Simulation summary

DFT-PBEsol run on Ba3NiO4 (R-3c) finished: volume = 17.8 Å³/atom
DFT-PBEsol run on TiV6Mn2 (C2/m) finished: density of states within about 0.2 eV of the Fermi level = 1.019 states/eV per atom, shear modulus (Hill average) = 62.72 GPa, Young's modulus (Hill average) = 171.1 GPa, Poisson's ratio (Hill average) = 0.364, longitudinal speed of sound in a polycrystal = 6.555 km/s, transverse speed of sound in a polycrystal = 3.033 km/s
HSE12s run on CaMgGe (P4/nmm), (001) surface, 14.6 Å film finished: calculated band gap = 0.52 eV
OFR2 run on K3CrO8 (I-42m), neutral K vacancy (8-fold site), 24-atom cell (remark: doubtful: the moment doesn't fit the electron count, so bands are partly filled on this k-mesh) finished: net spin moment of the cell = 2.415 μB, largest spin moment on one atom = 1.096 μB
DFT (r2SCAN) run on Rh3Pd (P4/mmm) finished: density of states within about 0.4 eV of the Fermi level = 1.427 states/eV per atom
vdW-DF3-opt1 run on Ti2RuRh (Fm-3m, no. 225) finished: calculated band gap = 0.00 eV
HISS run on Y4AgAl3, (110)-oriented slab, about 10 Å thick, with Cd for the outermost Al finished: density of states within about 0.2 eV of the Fermi level = 0.633 states/eV per atom
BEEF-vdW run on CrGe2F6 (P-1, no. 2), neutral Cr vacancy, 36-atom cell finished: calculated gap between filled and empty levels = 0.547 eV
PBEsol+DMFT run on thortveitite-type In2Si2O7, Co atom occupying an In lattice site, 1 in 6 finished: largest lasting moment of a d shell in the paramagnet = 3.771 μB, largest instantaneous moment of a d shell = 3.797 μB
DFT (r2SCAN) run on BaCu4P2 (P2/m, no. 10) finished: lattice constant a = 3.961 Å, lattice constant b = 4.034 Å, lattice constant c = 7.834 Å, density = 6.215 g/cm³, mean distance to the nearest neighbour = 2.437 Å, mean distance from Ba to its 20 nearest neighbours = 3.596 Å
PET-OMat-S (machine-learned potential) run on Ag14GaSn (Amm2, no. 38), neutral Ag vacancy (site 6 of 7), 32-atom cell, from the pure elements finished: formation energy = 0.36 eV
DFT (r2SCAN) run on Sc2SbTe (R-3m, no. 166), neutral antisite Te on the Sc sublattice, 28-atom cell finished: mean outward shift of the defect site's first shell of neighbours = 0.284 Å, largest shift of a host atom = 0.507 Å
DFT (r2SCAN) run on InAl4Te7 (Pmn21), Pb substituting for Al (site 2 of 2), 1 in 16 finished: lattice constant a = 17.56 Å, lattice constant b = 7.076 Å, lattice constant c = 7.005 Å, mean distance from the doped site to its 4 nearest neighbours = 3.088 Å, change in volume per atom = 2.233 %
hybrid DFT (HSE06) run on CsBr2 (I4/mmm, no. 139), (110) slab, 3.4 Å film finished: calculated smallest direct gap = 3.440 eV
hybrid DFT (HSE06) run on Mg6AuZn (I4/mmm), (100) surface, 11.4 Å film (remark: doubtful: it includes the strain energy of another functional's geometry) finished: surface energy = 0.76 J/m2
DFT (r2SCAN) run on Hf2GaN (P63/mmc, no. 194) finished: density of states within about 0.4 eV of the Fermi level = 0.295 states/eV per atom
DFT (LDA) run on Sc6Al2CN (Fm-3m, no. 225), neutral antisite Sc on the Al sublattice, 40-atom cell, from the pure elements (remark: doubtful: it includes the strain energy of another functional's geometry) finished: formation energy = 3.09 eV
DFT-PBEsol run on ZrV2B2 (I4/mmm, no. 139) finished: volume = 11.4 Å³/atom
hybrid DFT (HSE06) run on Sn2Zr3Se8 (C2/m, no. 12), (110) slab, 6.7 Å film finished: calculated smallest direct gap = 1.437 eV
DFT (r2SCAN) run on Y2BiO2 (I4/mmm, no. 139), S atom occupying an O lattice site, 1 in 10 finished: density of states within about 0.4 eV of the Fermi level = 0.131 states/eV per atom
PET-MAD-S 1.6+D3(BJ) (machine-learned potential) run on Hf3TiS5Se3 (Cm, no. 8) (remark: without LO-TO splitting) finished: highest zone-center phonon frequency = 324 cm-1
DFT (LDA) run on chalcopyrite AgAlS2, B atom occupying an Al lattice site, 1 in 10 (remark: doubtful: it includes the strain energy of another functional's geometry) finished: substitution energy = 2.08 eV
DFT (r2SCAN) run on NbMo5Pt2 (P-4m2, no. 115) finished: density of states within about 0.4 eV of the Fermi level = 1.018 states/eV per atom, energy of mixing from Mo3Pt and Nb3Pt in the Pm-3n structure = -1.584 meV/atom
PET-OMAD-S (machine-learned potential) run on V3W (Cmcm, no. 63) finished: volume = 13.6 Å³/atom